First-principles data

crystal; space group; system; theory; remark; result
wurtzite zinc oxide; -; Te_O center, spin magnetic moments of 0 and 1 μB in charge states +6 and +5, respectively; r2SCAN + one-dimensional multiphonon theory with HSE06 coupling; "the same atoms are lower as another defect; it has rearranged away from the named sites; one charge is never the lowest (negative U); an unsure charge correction; one vibration describes it poorly; from an extrapolated curve; other routes probably dominate; such values missed their lab check badly, and real capture can be far faster"; direct multiphonon capture cross-section at 300 K (electron capture at charge +6) 8.6e-20 cm²
α-cristobalite SiO2(101) with 4.9 single silanols per nm²; -; "reaction Zn-O-H* + ZnEt2 → Zn-O-ZnEt* + C2H6 (next cycle's ligand exchange; following O-H* + ZnMe2 → O-ZnMe* + CH4 and then O-ZnMe* + H2O → O-Zn(OH)* + CH4; the grafted Zn is bonded to one O and one OH of the surface), 1.63 nm² cell"; transition-state theory on r2SCAN+rVV10; "this method missed its lab check on barriers; a barrierless path may exist; the reference surface relaxed to a lower form"; "log10 of the rate constant of crossing the barrier in s⁻¹ (from the adsorbed state, 300 °C) 3.9; log10 of the rate constant of crossing the barrier in s⁻¹ (from the adsorbed state, 400 °C) 5.2"
As at the bcc Mo Σ5 (310)[001] symmetric tilt GB; -; Mo substitutional site, 1.2 Å off the boundary plane, 1 solute/0.78 nm²; r2SCAN; this method missed its lab check; segregation energy from a substitutional site in bulk Mo (negative if bound) -1.01 eV
gaseous RuF3(NH2); -; name: amidotrifluororuthenium; binary-encounter-Bethe (BEB) theory on G0W0 levels//ωB97X-D3(BJ); "not checked against measurements; a ground state's spin is unsure"; "total electron-impact ionization cross section at 100 eV 11.3 Å²; total electron-impact ionization cross section at 200 eV 10.0 Å²; total electron-impact ionization cross section at 500 eV 6.46 Å²; total electron-impact ionization cross section at 1000 eV 4.07 Å²"
reactant complex of the gas-phase oxygen transfer Ru(CH3)Cp(CO) + N2O → RuO(CH3)Cp(CO) + N2; -; S = 0; PW6B95-D3(BJ)//ωB97X-D3(BJ); not checked against measurements; enthalpy at 298 K relative to the separated reactants -20.7 kJ/mol
2H-aluminum nitride; -; C_N-Ge_Al associate, charge +1, spin 1/2, about Cs symmetry, nucleus: N with 4 Al at 1.89 to 1.91 Å, 3.02 Å from the atom with the most spin, mean of 2 alike; DD-PBE0 on HSE06 geometries; -; "isotropic ¹⁴N hyperfine coupling a 4.76 MHz; axial ¹⁴N hyperfine coupling b (A∥ = a + 2b) 2.90 MHz; quadrupole coupling eQVzz/h of ¹⁴N 0.28 MHz; net spin on the atom (in its Voronoi cell) 0.052 electrons"
F at an O vacancy near the interface of Al-doped HfO2/SiO2 on Si(001); -; 0.5 Å into the amorphous SiO2 from interface 2, the first interface of SiO2 with HfO2; HSE06; "one site in one model; the passivant doesn't stay bonded at the defect; not checked against measurements"; "binding energy (positive if bound) relative to interstitial F 1.5 Å into the amorphous SiO2 (Fermi level at mid-gap of Si) 1.06 eV; binding energy (positive if bound) relative to interstitial F 1.5 Å into the amorphous SiO2 (Fermi level at the CBM of Si) 1.06 eV"
tetragonal dititanium nitride (Ti2N); P4_2/mnm; Cr_Ti center; r2SCAN; not checked against measurements; solution energy (against bulk Cr and bulk Ti) 1.73 eV
Ge(100)-(2×1):H (one H per dimer atom) with 3.1 O per nm² adsorbed; -; reaction O(g) → O(surface), cell area 1.28 nm²; RPBE//r2SCAN+rVV10; "r2SCAN+rVV10 missed its lab check on metals; a rebuilt layer, which a real surface needn't reach"; mean reaction energy (from zero up to this coverage) -5.25 eV
amorphous InGaZnO4 of low density (4.75 g/cm³); -; O atom (neighbours Ga at 1.93 Å (which has 5 O), Zn at 2.09 Å (4 O), Zn at 2.09 Å (4 O), In at 2.17 Å (6 O)), defect-free, quenched sample 7, 1 eV broadening, energy scale calibrated to ZnO's measured peak; LAK with a full core hole on r2SCAN geometries; "such values missed their lab check; a learned potential made the glass"; "onset of the O K-edge absorption (where the cross-section reaches 0.25 Mb) 531.97 eV; centroid of the O K-edge absorption (over 528 to 548 eV) 538.62 eV; peak energy of the O K-edge absorption (1st of 3 peaks) 534.8 eV; peak energy of the O K-edge absorption (2nd of 3 peaks) 538.5 eV; peak energy of the O K-edge absorption (3rd of 3 peaks) 545.9 eV"
fluorinated α-Al2O3(0001) with 15.3×10¹⁴ F/cm²; -; ligand transfer F* + B(CH3)3 → CH3* + BF(CH3)2, which hands CH3 to a top Al atom (originally bonded to 3 O and 3 F), cell area 1.37 nm²; rev-vdW-DF2//r2SCAN+rVV10; "not checked against measurements; a surface atom is also pulled from its site; the product has a lower form"; "reaction energy (from the separated reactants to the separated products) 2.29 eV; desorption energy of the gaseous product 0.53 eV"
the gas-phase abstraction Cu(acac)2 + OH → Cu(CH3C(O)CHC(CH2)O)(acac) + H2O; -; acac: acetylacetonate; ωB97X-D3(BJ); -; reaction entropy at 298 K and 1 bar 11.0 J/(mol K)
Zn cluster of 5 atoms on β-Si3N4(10-10) carrying 4.5 NH2/nm² and 4.5 NH/nm²; -; lowest-energy structure found, unreacted with the surface; rev-vdW-DF2; the same calculation in r2SCAN+rVV10 missed its lab check; "binding energy per atom against isolated adatoms (positive if bound) 0.18 eV; energy per atom relative to the bulk metal 0.73 eV; binding energy per atom against free atoms (positive if bound) 0.38 eV; energy to split into adsorbed clusters of 3 and 2 atoms 0.72 eV"
the aqueous cleavage of the Si-O bond of Si(OH)2F-OSi(OH)3 (a cluster model of SiO2) by water; -; 1 further explicit water, in pure water, associative path; LC-ωPBE-D3(BJ)/SMD//B3LYP-D4; this method missed its lab check; "Gibbs energy barrier at 25 °C (largest rise from the reactants or any minimum reached first) 76.3 kJ/mol; log10 of the Eyring rate per bond in s⁻¹ (25 °C, in pure water) -0.6"
Janus monolayer of SnS-type SiGeTe2 with the SiTe half above and the GeTe half below; -; optimized from a polar starting geometry; r2SCAN; "not checked against measurements; another form is lower than the polar one"; "valence band maximum relative to the vacuum above -4.189 eV; conduction band minimum relative to the vacuum above -3.437 eV"
atomic Cl adsorbed on Al-terminated NiAl(100); -; -; rev-vdW-DF2; -; shortest bond from adsorbate Cl to surface Al 2.40 Å